Computed values

LDA run on Ag2 Cd1 S1 Se3 Sn1 [Cm] finished: mean atomic volume = 25.6 Å^3/atom